Calculated properties

DFT (PBEsol) predicts that ordered Ba0.25Ca0.75O (Cmmm) (pressurized to 4.5 GPa) has a cell volume per atom of 14.8 Å³/atom.

DFT (PBEsol) gives Nb7Ru (Im-3m) (+1.5% strain applied along the [001] axis) an average DOS within approximately ±0.2 eV of the Fermi level of 1.049 states/eV per atom, an elastic strain energy of 2.645 meV atom⁻¹ and a uniaxial normal stress (compression negative) of 3.286 GPa.

HSE12 gives Ti3Sn (Pm-3m) a theoretical bandgap energy of 0.00 eV.

PET-MAD-S 1.6 (machine-learned potential) predicts that YScS (P4/nmm) has a cell volume per atom of 20.8 Å³/atom.

r²SCAN+rVV10 gives HfN (P63/mmc) (-2.25% uniaxial strain along [0001], other dimensions held) a theoretical bandgap energy of 0.00 eV. In the lab, unstrained HfN (Fm-3m) shows a band gap of 0 eV (a metal, no gap).

DFT-LDA gives CsCuTlBi (R3m) a formation energy of -0.09 eV/atom.

SG4 predicts that SrPtSn2Ge (I4mm) has a cell volume per atom of 23.6 Å³/atom.

HSE06 hybrid DFT gives HfTi3C3Si (R3m) (-0.5% uniaxial strain along [0001]) an average DOS within approximately ±0.2 eV of the Fermi level of 0.230 states/eV per atom, an elastic strain energy of 0.306 meV atom⁻¹ and a uniaxial normal stress (compression negative) of -1.636 GPa.

DFT (PBEsol) gives VNbO4 (P2_1/m) (+6.75% shear deformation between [001] and [100]) a net magnetization of 0.33 μB/atom.

PET-OMAD-S (machine-learned potential) gives BeHgGeSe4 (I-4) a minimum optical phonon frequency ω_min at the Γ point (imaginary modes negative) of 51.42 cm^-1.

MN12-SX predicts that RuS4 (C2/c) has a theoretical bandgap energy of 0.00 eV.

BEEF-vdW gives C13H17Br2N5O2Pt (P-1) (remark: doubtful) an electron band mass of 4.69 m_0.

DSH gives AgBGeS4 (I-4) a theoretical bandgap energy of 3.38 eV.

LAK gives RbKZrCl6 (I-4) a cell volume per atom of 28.3 Å³/atom.

PET-OMat-S (machine-learned potential) gives Fe3Ni5 (P4/mmm) a formation energy of -0.05 eV/atom.

DFT (PBEsol) predicts that UAs2O6 (P-3m1) has a cell volume per atom of 11.7 Å³/atom.